Within r²SCAN, LiTiPtAl (space group P4/nmm) is found to have a density of states within about 0.4 eV of the Fermi energy of 0.471 states/eV per atom. Within HSE06, the S_Te defect (4-fold site) in AgV4Te8 (space group I-4m2) (1 out of 16) (remark: doubtful: the cell isn't fully relaxed) is found to have a density of states within about 0.4 eV of the Fermi energy of 0.303 states/eV per atom, a near-EF spin polarization of 12.14 %, a net spin magnetisation per cell of 14.11 μB and a largest local spin magnetic moment μ_spin of 2.066 μB. Within LDA, Rh11PtCr4 (space group I4/mmm) is found to have a density of states within about 0.4 eV of the Fermi energy of 1.056 states/eV per atom, a near-EF spin polarization of 36.41 % and a largest local spin magnetic moment μ_spin of 1.602 μB. Ni2Cu3Al3 (space group P-62m) was studied in r²SCAN, where its density of states within about 0.4 eV of the Fermi energy equals 0.291 states/eV per atom. Within r²SCAN, the neutral O_i defect in Al6AgNiTi4 (space group Imm2) (periodic cell with 24 atoms) is found to have a density of states within about 0.4 eV of the Fermi energy of 0.542 states/eV per atom. Within LDA, a neutral F vacancy (2-fold site) in K2NaCdF6 (space group I4/m) (30-atom cell) (remark: doubtful: the average over energy may be far from the value at the Fermi level itself, and can even change the other way) is found to have a density of states within about 0.4 eV of the Fermi energy of 0.511 states/eV per atom. The neutral Vac_Mg defect in Mg2CaBa3 (space group P4/mmm) (periodic cell with 24 atoms) was studied in r²SCAN, where its density of states within about 0.4 eV of the Fermi energy equals 1.158 states/eV per atom. Within OFR2, the neutral Vac_Al defect (next to 2 Al, 2 As and 4 P) in Al2PAs (space group C2/m) (periodic cell with 32 atoms) (remark: doubtful) is found to have a density of states within about 0.4 eV of the Fermi energy of 0.341 states/eV per atom. IrMgP (space group Pnma) was studied in LDA, where its density of states within about 0.4 eV of the Fermi energy equals 0.329 states/eV per atom. Within PBEsol, the Zn_Cu defect (8-fold site) in Ga2Cu3Y (space group Cmmm) (1 out of 18) is found to have a density of states within about 0.4 eV of the Fermi energy of 0.352 states/eV per atom. Zn substituting for V in B2 VRu (space group Pm-3m) (1 in 16) was studied in r²SCAN, where its density of states within about 0.4 eV of the Fermi energy equals 1.273 states/eV per atom. Within r²SCAN, a neutral La vacancy in LaY3Te4 (space group Cmmm) (32-atom cell) is found to have a density of states within about 0.4 eV of the Fermi energy of 0.549 states/eV per atom. Sn14SiC (space group I-42m) was studied in vdW-DF-C09, where its density of states within about 0.4 eV of the Fermi energy equals 0.191 states/eV per atom. Within HISS, the neutral Vac_Co defect (16-fold site) in Co5Hf (space group F-43m) (periodic cell with 24 atoms) is found to have a density of states within about 0.4 eV of the Fermi energy of 0.286 states/eV per atom. Within GFN1-xTB (tight binding), the Ga_Ge defect (site 8 of 9) in Ge9C (space group R3m) (1 out of 36) is found to have a density of states within about 0.4 eV of the Fermi energy of 0.131 states/eV per atom. Within PBEsol, the Mg_Pt defect in Pt2B (space group P6_3/mmc) (1 out of 16) is found to have a density of states within about 0.4 eV of the Fermi energy of 0.424 states/eV per atom.